Simulation summary

OH-covered SiO2 (101) surface (α-cristobalite model) with 4.9 (Si-O)3Si-OH groups per nm², etch step (*O)3Si(OH) + HF(g) → (*O)3SiF + H2O(g) (HF replacing OH, with a neighbouring group of the surface as the proton's relay), simulation cell with a 1.63 nm² cross-section parallel to the surface; r2SCAN+rVV10; d_Si-F (new bond, product): 1.57 Å; d_O-H (new bond, product): 0.96 Å
Si(100)-(2×1) surface with one NH2 and one H per dimer (all NH2 on the same side of the dimer row), etch step (*Si)2(*SiH)Si(NH2) + HF(g) + H2O(g) → (*Si)(*SiH)SiF(NH2) + *SiH + H2O(g) (HF breaking the Si-Si back bond, with H2O as the proton's relay), computational cell spanning 1.18 nm² in the surface plane; r2SCAN+rVV10; equilibrium length of the product's new Si-F bond: 1.62 Å; equilibrium length of the product's new Si-H bond: 1.49 Å